First-principles data

## Nb3WMo6 in Amm2
r²SCAN+SOC results
remark: doubtful: it includes the strain energy of another functional's geometry
W2Mo3–Nb2Mo3 mixing energy (I4/mmm endmembers as reference): -13.16 meV per atom

## Sr3BAsO3 in P63/mmc
DFT-PBEsol results
remark: doubtful
harmonic average of the effective mass of holes over crystal directions: 1.043 m_e

## ordered Ga0.5Al1.5AsBi in P3m1, no. 156, lattice parameters set to GaAl3As2Sb2 values
DFT (r2SCAN) results
remark: without LO-TO splitting
highest optical phonon frequency at Γ: 374 1/cm

## NaGeP in R3m, no. 160
DFT (r2SCAN) results
average electron effective mass: 0.29 m_e

## Ca3SeC3 in Cmmm, +0.5% uniaxial strain along [010]
hybrid DFT (HSE06) results
lowest Γ-point phonon frequency excluding acoustic modes (imaginary reported as negative): 56.28 1/cm

## ordered Ta0.5Nb0.5P in Pmm2, no. 25
PET-MAD-S 1.6 (machine-learned potential) results
remark: without LO-TO splitting
highest optical phonon frequency at Γ: 372 1/cm

## Zr2PdAu in P4/mmm
DFT-PBEsol results
electrical resistivity at 300 K: 21.4 μΩ cm

## SnLu2CaO6 in R3, no. 146
SevenNet-0 (machine-learned potential) results
E_form: -2.97 eV atom⁻¹

## TaNb2Au6 in R-3m, at 8 GPa
PET-MAD-S 1.6 (machine-learned potential) results
remark: without LO-TO splitting
highest optical phonon frequency at Γ: 212 1/cm

## IrScSi3 in I4mm, no. 107
DFT-PBEsol results
density of states within about 0.2 eV of the Fermi energy: 0.316 states/eV per atom
Voigt–Reuss–Hill shear modulus: 42.06 GPa
Hill-averaged Young's modulus: 114.6 GPa
elastic stiffness constant C11: 177.9 GPa
elastic stiffness constant C12: 101.7 GPa
elastic stiffness constant C13: 113.8 GPa

## Al3P2As in P3m1, no. 156, -0.75% [1-100] uniaxial strain
PET-OMAD-S (machine-learned potential) results
atomic volume: 21.2 Å³ per atom

## PtSnTiS6 in P3m1, no. 156
HSE06+D3(BJ) results
calculated Eg^dir: 0.972 eV
Voigt–Reuss–Hill shear modulus: 34.55 GPa
Hill-averaged Young's modulus: 84.89 GPa
elastic stiffness constant C11: 177.2 GPa
elastic stiffness constant C12: 45.84 GPa
elastic stiffness constant C13: 20.71 GPa

## La2RuGaSb in P4/mmm
MACE-MPA-0 (machine-learned potential) results
atomic volume: 28.8 Å³ per atom

## PtGeSi in Imm2
hybrid DFT (HSE06) results
E_form: -0.04 eV atom⁻¹

## SnInCu in P2_1/m, no. 11
hybrid DFT (HSE06) results
remark: doubtful: it includes the strain energy of another functional's geometry
E_form: 0.02 eV atom⁻¹

## BeLiP in P4/nmm, no. 129
GW (G0W0@PBE) results
calculated band-gap energy: 1.99 eV

## double perovskite BiErBa2O6
WC results
net spin moment: 0.30 μ_B/atom

## ZnCaSrAs2 in Cmc2_1, no. 36, -0.8% biaxial strain parallel to (100)
PET-OMAD-S (machine-learned potential) results
strain energy per atom: 0.794 meV per atom
mean in-plane stress (negative in compression): -0.641 GPa

## Sn2GaMn6Si3 in Cmmm, no. 65
DFT-PBEsol results
atomic volume: 12.9 Å³ per atom

## TaBe2 in P6/mmm, no. 191
LAK results
density of states within about 0.2 eV of the Fermi energy: 0.281 states/eV per atom
⟨vF⟩: 6.138 10⁵ m/s

## VNbSi in P4/nmm, no. 129
SCAN results
E_form: -0.65 eV atom⁻¹

## ZnCaGe2 in R-3m, no. 166
DFT (r2SCAN) results
mass density: 4.934 g cm⁻³
mean nearest-neighbour (NN) spacing: 2.729 Å
cell parameter a: 4.313 Å
c-axis lattice parameter: 15.71 Å
average nearest-neighbor distance at the 3-coordinate Ge site: 2.600 Å

## Ga2AlN3 in P3m1, +3% uniaxial strain along [0001]
PET-MAD-S 1.6+D3(BJ) (machine-learned potential) results
strain energy per atom: 11.94 meV per atom
uniaxial stress σ (positive in tension): 11.64 GPa

## Rh2PtSn in P4/mmm
DFT-PBEsol results
lowest Γ-point phonon frequency excluding acoustic modes (imaginary reported as negative): 112.6 1/cm
phonon-limited in-plane resistivity ρab at 300 K: 21.37 μΩ cm
phonon-limited electrical resistivity ρc at 300 K: 17.27 μΩ cm
EPC constant λ: 0.421
conduction-electron mean free path at 300 K: 5.136 nm